{"formula": "Ti2FeCoAl8", "sg": "I4/mmm", "xc": "r2SCAN", "remark": "without LO-TO splitting", "highest-frequency Γ mode without LO–TO splitting [cm⁻¹]": 431}
{"formula": "Cd2SnS3", "sg": "P-3m1", "case": "on the lattice of Pb2SnS3", "xc": "HSE06", "calculated lowest direct band-gap energy E_dir [eV]": 1.369}
{"formula": "Pt2Cu3Al3", "sg": "P-62m", "xc": "optB88-vdW", "enthalpy of formation [eV per atom]": -0.55}
{"formula": "HfCo3", "sg": "Pm-3m", "xc": "HSE06", "remark": "doubtful: the run may have ended in a false, metastable or unconverged electronic or spin state", "enthalpy of formation [eV per atom]": -0.10}
{"formula": "rhombohedral Al4C3", "sg": "No. 166", "case": "-3% biaxial strain in (10-10), no Poisson relaxation", "xc": "DD-r2SCANH", "calculated lowest direct band-gap energy E_dir [eV]": 3.037}
{"formula": "ScAuO2", "sg": "No. 194", "case": "+1% isotropic strain within the (0001) plane", "xc": "PBEsol", "strain perpendicular to the (0001) plane [%]": -0.611}
{"formula": "CaYS2", "sg": "No. 123", "xc": "LDA", "bulk modulus K [GPa]": 90}
{"formula": "La2Co4AsP3", "sg": "No. 38", "xc": "r2SCAN", "volume per atom [A^3/atom]": 16.3}